Computed values

At the r²SCAN level, a (010) film of FePd5 (about 11 Å thick, with Cu for the outermost Pd) shows a density of states within about 0.2 eV of the Fermi level of 0.675 states/eV per atom, a spin polarisation near the Fermi level of -50.98 % and a largest spin moment on one atom of 3.516 μB. At the TASK level, C1 Ge2 Si5 (I4̄) shows a theoretical band gap of 0.68 eV. According to r²SCAN, Au_Mg in Co1 F5 Mg1 (C2/c) (substituted fraction x = 1/8) (remark: not the ground state) has a lattice constant a of 8.427 Å, a lattice constant b of 6.149 Å, a lattice constant c of 7.331 Å, a mean distance from the doped site to its 5 nearest neighbours of 2.164 Å and a change in volume per atom of 1.944 %. According to PBEsol, In2 Rh2 Zn1 (P4/mbm) has a theoretical band gap of 0.00 eV. At the r²SCAN level, a (110)-oriented surface of Nb1 Rh1 Sb1 (F4̄3m) (8.7 Å thick film) (remark: doubtful) shows a net magnetic moment of 0.00 μB/atom. At the r²SCAN level, neutral Vac_P in Cs1 Na2 P1 (Pmmn) (32-atom host supercell, chemical potentials taken from the elemental phases) shows a formation energy of 3.03 eV. At the PBEsol level, La4Po3Te (Pm-3m) shows a density of states within about 0.4 eV of the Fermi level of 0.720 states/eV per atom, a highest zone-centre vibration of the computed cell of 139.3 cm⁻¹ and an energy of mixing from LaPo and LaTe in the Fm-3m structure of 5.930 meV/atom. At the r2SCAN+D3(BJ)-ATM level, P_O in Ba2 In1 O6 Pt1 (Fm3̄m) (substituted fraction x = 1/24) shows a density of states within about 0.4 eV of the Fermi level of 0.500 states/eV per atom.